Calculated properties

HSE06 hybrid DFT predicts that a neutral Pb vacancy (next to 3 Se and 3 Te) in Pb8SSe3Te4 (R-3m) (32-atom cell) has a computed maximum gap around the Fermi energy of 0.907 eV and a computed HOMO-LUMO gap of 0.000 eV.
HSE06 hybrid DFT gives Pt incorporated on the Ni sublattice (site 2 of 5) in tetragonal Rh3CoNi12 (P4/mmm) (8.33% Pt doping) a DOS near EF (about ±0.4 eV) of 0.436 states/eV per atom, a spin polarization near EF of -44.97 %, a total spin moment ms of the cell of 15.84 μ_B and a largest on-site spin moment of 2.234 μ_B.
HSE06 hybrid DFT predicts that a neutral Pd antisite on the Si site in tetragonal SrMgPdSi2 (I-4m2) (supercell size: 25 atoms, reference: pure elements) (remark: doubtful: it includes the strain energy of another functional's geometry) has a formation energy of -0.12 eV.
DFT (PBEsol) gives Zr incorporated on the Ca sublattice (next to 4 Au and 3 Pt) in orthorhombic Ca2PtAu (Amm2) (on 1 of 12 sublattice sites) (remark: doubtful) a ΔE_sub of 0.42 eV.